DFT results

A F interstitial (F(i)) in Ti3SiN2 in P6_3/mmc, hexagonal was studied in r2SCAN, where its binding energy of one added F atom equals 1.48 eV, its volume that one added F atom takes up equals 8.9 Å³ and its change of the cell's net moment with one F atom added equals 0.00 μB.
Within r2SCAN's bands and phonons, by Fröhlich's formula, monoclinic ZrO2 in P2_1/c, monoclinic is found to have a Fröhlich coupling α of the more strongly coupled carrier, with r2SCAN's phonons of 3.6.